interstitial H inside the layer in free-standing monolayer 2H-WS2
functional: r2SCAN+rVV10
remark: the same atoms are lower as another defect; not checked against measurements
binding energy of the free neutral atom to the sheet (positive if bound): 0.39 eV

isolated Ti adatom on a freestanding 2H-phase MoS$_{2}$ monolayer biaxially stretched by 4%
functional: HSE
remark: not checked against measurements
binding energy of the free neutral atom to the sheet (positive if bound): 2.74 eV

S_i (intralayer) in free-standing monolayer 1T-HfS$_{2}$
functional: r2SCAN+rVV10
remark: the same atoms are lower as another defect; depends on the cell's size; not checked against measurements
binding energy of the free neutral atom to the sheet (positive if bound): -0.87 eV

Pt adatom on free-standing monolayer 2H-MoTe$_{2}$
functional: HSE
remark: the same atoms are lower as another defect; not checked against measurements
binding energy of the free neutral atom to the sheet (positive if bound): 2.83 eV

C adatom on free-standing monolayer 2H-MoSe$_{2}$
functional: rev-vdW-DF2
remark: the same atoms are lower as another defect; not checked against measurements
binding energy of the free neutral atom to the sheet (positive if bound): 2.42 eV

Cl adatom on a freestanding MoSi$_{2}$N$_{4}$ monolayer
functional: HSE
remark: not checked against measurements
binding energy of the free neutral atom to the sheet (positive if bound): 1.11 eV

an adatom of Sb on free-standing monolayer 2H-WSe2
functional: HSE
remark: not checked against measurements
binding energy of the free neutral atom to the sheet (positive if bound): 0.04 eV

an adatom of Pt on free-standing monolayer 1T-SnS2
functional: rev-vdW-DF2
remark: not checked against measurements
binding energy of the free neutral atom to the sheet (positive if bound): 5.10 eV

F adatom on a freestanding SnO monolayer
functional: r2SCAN+rVV10
remark: not checked against measurements
binding energy of the free neutral atom to the sheet (positive if bound): 3.20 eV

Bi adatom on freestanding monolayer 1T-ZrSe$_{2}$
functional: rev-vdW-DF2
remark: a carrier spreads over the cell; its spin or shape changed in this method; not checked against measurements
binding energy of the free neutral atom to the sheet (positive if bound): 1.33 eV

O_i (within the layer) in free-standing single-layer BiOCl
functional: r2SCAN+rVV10
remark: the same atoms are lower as another defect; not checked against measurements
binding energy of the free neutral atom to the sheet (positive if bound): 0.63 eV

an adatom of Na on free-standing monolayer h-BN
functional: rev-vdW-DF2
remark: not checked against measurements
binding energy of the free neutral atom to the sheet (positive if bound): 0.15 eV